| Compound | Case | Functional | Remark | Segregation energy of the most favorable segregation site, with respect to an interstitial site in bulk RuAl (negative for binding) [eV] |
|---|---|---|---|---|
| interstitial N at the RuAl(110)/O-terminated α-quartz SiO2(0001) interface | one solute atom per 1.26 nm², matched at 10:6 surface cells, rotated by 0°, SiO2 strained by 1.1% and -1% | PBEsol | not checked against measurements; an idealized interface, with no sites tried inside the SiO2; the partner has distorted; the interface was relaxed in a higher electronic state | -1.38 |